DD-RSH-CAM predicts that interstitial Cr in GeSi3 (P-4m2) (an ordered alloy) has a shortest Cr–Si separation, defect charge +1 of 2.50 Å and a shortest Cr–Si separation, defect charge 0 of 2.50 Å.

DD-RSH-CAM gives the chromium interstitial (Cr$_\text{i}$) in Si a shortest Cr–Si separation, defect charge +1 of 2.47 Å and a shortest Cr–Si separation, defect charge 0 of 2.47 Å.

HSE06 gives the chromium interstitial (Cr$_\text{i}$) in B20 RuSi (remark: this charge state isn't settled) a shortest Cr–Si separation, defect charge +3 of 2.17 Å and a shortest Cr–Si separation, defect charge +2 of 2.12 Å.

r2SCAN predicts that chromium at the carbon position (Cr$_\text{C}$) in 4H-SiC (substitutional site 2a, coordination number 4 with Si ligands, mean bond length at the site 1.89 Å) has a shortest Cr–Si separation, defect charge -1 of 2.10 Å and a Cr off-site displacement, q = -1 of 1.11 Å.

DD-RSH-CAM predicts that the chromium interstitial (Cr$_\text{i}$) in zinc blende GeSi (#216) has a shortest Cr–Si separation, defect charge +1 of 2.50 Å and a shortest Cr–Si separation, defect charge 0 of 2.49 Å.

HSE06 gives the chromium interstitial (Cr$_\text{i}$) in C40 MoSi$_2$ a shortest Cr–Si separation, defect charge +1 of 2.11 Å, a shortest Cr–Si separation, defect charge 0 of 2.06 Å and a shortest Cr–Si separation, defect charge -2 of 2.09 Å.